Calculations on orthorhombic intermetallic Ru3CuAl4 (space group Pmmm) with HSE06 yield a D(E) averaged from about 0.2 eV below to about 0.2 eV above E_F of 0.171 states/eV per atom.
Calculations on trigonal zirconium molybdenum nitride (Zr5MoN6) (space group P-3m1) with PBEsol yield an average volume per atom of 11.4 Å³/atom.
Calculations on ScZrNi4Al2 (space group P-6m2) with PET-OMat-S (machine-learned potential) yield an average volume per atom of 14.6 Å³/atom.
Calculations on cubic magnesium telluride (space group F-43m) (shear strain of +6.75% between the [001] and [110] directions) with LDA yield an average ε_∞ of 5.694 and a long-wavelength index of refraction (isotropic average) of 2.386.
With HSE06+D3(BJ), we obtain for tellurantimony (antimony telluride) (shear strain of +1.2% between the [1-100] and [11-20] directions) (remark: doubtful: the gap is so narrow that the bands may be crossed or inverted) a theoretical electronic band gap of 0.12 eV. Measurements on unstrained Sb2Te3 (R-3m) find a band gap of 0.3 eV (300 K).
With PBEsol, we obtain for MoP (space group P-6m2) (+2.4% uniaxial strain along [1-100], other dimensions held) a D(E) averaged from about 0.2 eV below to about 0.2 eV above E_F of 0.417 states/eV per atom, a mean Fermi velocity ⟨v_F⟩ of 5.910 10⁵ m/s, an E_strained − E_unstrained of 8.527 meV per atom and a uniaxial normal stress (compression negative) of 8.167 GPa.
Calculations on rhombohedral ScAl2CNO (space group R-3m) with mBEEF (remark: doubtful: it includes the strain energy of another functional's geometry) yield an E_form of -1.83 eV/atom.
Calculations on tetragonal intermetallic BaMg2AgIn (space group I4mm) with PET-OMat-S (machine-learned potential) yield an elastic constant C11 of 31.89 GPa, an elastic constant C12 of 33.31 GPa, an elastic constant C13 of 29.87 GPa, an elastic constant C33 of 38.55 GPa and an elastic constant C44 of 16.64 GPa.
With HSE06, we obtain for trigonal Be3ZnS3Se (space group P3m1) a theoretical electronic band gap of 4.02 eV.
With HSE06, we obtain for Heusler Co2MnGa ([110] axis strained uniaxially by +1.6%) a D(E) averaged from about 0.2 eV below to about 0.2 eV above E_F of 0.268 states/eV per atom, a spin polarization near E_F of -7.42 % and a largest on-site spin moment of 4.010 μ_B. As measured, unstrained Co2MnGa (L21, Fm-3m) has an ordered moment of 3 μB (for Mn).
With PET-OMat-S (machine-learned potential), we obtain for LaPdCu2 (space group R3m) a Voigt–Reuss–Hill shear modulus of 26.67 GPa, a Young's modulus E in the Hill approximation of 71.85 GPa, an elastic constant C11 of 128.0 GPa, an elastic constant C12 of 58.64 GPa, an elastic constant C13 of 54.08 GPa and an elastic constant C33 of 115.8 GPa.
Calculations on tetragonal strontium hafnium palladium arsenide (SrHfPdAs2) (space group I-4m2) with HISS yield an average volume per atom of 23.0 Å³/atom.
With LDA, we obtain for trigonal In2Ga2N3As (space group P3m1) an E_form of -0.25 eV/atom.
Calculations on tetragonal tin lead silicide (Sn2PbSi5) (space group P-42m) (uniaxially strained by -2.25% along [001], zero transverse strain) with GFN1-xTB (tight binding) yield an E_strained − E_unstrained of 3.900 meV per atom and a uniaxial normal stress (compression negative) of -2.067 GPa.
With LDA, we obtain for hexagonal RbCaCO3F (space group P-6m2) (at the lattice parameters of RbSrCO3F) a lowest zone-center optical phonon frequency (negative if imaginary) of -86.49 cm^-1, an average ε_∞ of 2.500, a long-wavelength index of refraction (isotropic average) of 1.581 and a Δn (n_e − n_o) of -0.125.
Calculations on orthorhombic niobium molybdenum sulfide (NbMoS4) (space group Amm2) with rVV10 yield an E_form of -1.06 eV/atom.
With r2SCAN, we obtain for monoclinic TaNb3N4O4 (space group Cm) an average ε_∞ of 7.720 and a long-wavelength index of refraction (isotropic average) of 2.778.
With HSE06, we obtain for monoclinic Cd4SeS2Te (space group Cm) an average volume per atom of 28.7 Å³/atom.
Calculations on rhombohedral CdAl4Sb4Te (space group R3m) with r2SCAN (remark: doubtful) yield an electron band mass of 0.18 m0.
Calculations on tetragonal intermetallic NbV2In (space group P4/mmm) with PBEsol yield an average volume per atom of 16.1 Å³/atom.
With PET-OMat-S (machine-learned potential), we obtain for tetragonal lutetium nickel silicide (LuNi2Si2) (space group I4/mmm) (uniaxially strained by +2% along [100], zero transverse strain) a lowest zone-center optical phonon frequency (negative if imaginary) of 127.6 cm^-1.
With r2SCAN, we obtain for Cd4Pt2InAl (space group P-6m2) a D(E) averaged from about 0.2 eV below to about 0.2 eV above E_F of 0.206 states/eV per atom.
Calculations on tetragonal intermetallic La2CaAl (space group P4mm) with PBEsol (remark: doubtful) yield a D(E) averaged from about 0.2 eV below to about 0.2 eV above E_F of 1.088 states/eV per atom.
With HSEsol+SOC, we obtain for In4NAs2Sb (space group I-4) an average volume per atom of 25.1 Å³/atom.